Calculated properties

Au3Ag2 in I4/mmm, (110) surface, 4.0 Å film by r2SCAN+SOC (remark: doubtful: it includes the strain energy of another functional's geometry) -> surface energy σ 1.10 J m⁻²
Hf2PdNiSi4 in Pm by r2SCAN+SOC -> density of states within about 0.4 eV of the Fermi energy 0.447 states/eV per atom
IrCo, (010)-oriented slab, ~8 Å thick ({0001} of the parent hexagonal lattice), outermost Co replaced by Pt by HSE (remark: doubtful) -> work function φ 5.47 eV
Pb2Cd2S3Se in R-3m, Sb substituting for Se, 1 in 4 by HSE -> substitution energy E<sub>sub</sub> 2.34 eV
ordered Zr<sub>0.375</sub>Ti<sub>0.625</sub>N in F222, C dopant on a N site (site 2 of 5), 1 of 16 replaced by r2SCAN+rVV10 -> substitution energy E<sub>sub</sub> 1.69 eV
Tl<sub>5</sub>BiSe<sub>4</sub> in C2/m by HSE -> theoretical E<sub>g</sub> (direct) 0.868 eV
KNaGdTaO<sub>5</sub> in P4/nmm, Se dopant on an O site (6-fold site), 1 of 20 replaced by HSE -> theoretical largest gap near E<sub>F</sub> 4.750 eV, theoretical gap between the highest occupied and lowest unoccupied levels 4.750 eV, net spin magnetisation per cell 28 μ_B, maximum local spin moment 6.952 μ_B
Li2InSbSe4 in I-4m2, (100) surface, 8.4 Å film by r²SCAN -> surface energy σ 0.28 J m⁻²